Calculated properties

* reactant complex of the gas-phase abstraction Ru(acac)3 + CH3 → Ru(CH3C(O)CHC(CH2)O)(acac)2 + CH4, triplet; acac: acetylacetonate: ωB97X-D3(BJ) C-H internuclear distance for the bond broken in going from reactants to products 1.10 Å, carbon-hydrogen bond order from Mayer analysis for the bond that the reaction breaks 0.95, r_C–H (bond formed during the reaction) 2.97 Å, MBO of the C–H bond that forms in the reaction 0.02
* pre-reactive complex of the abstraction Ga(CH3)3 + CF3 → Ga(CH2)(CH3)2 + CHF3 in the gas phase, spin multiplicity 2: ωB97X-D3(BJ) C-H internuclear distance for the bond broken in going from reactants to products 1.10 Å, carbon-hydrogen bond order from Mayer analysis for the bond that the reaction breaks 0.95, r_C–H (bond formed during the reaction) 3.39 Å, MBO of the C–H bond that forms in the reaction 0.00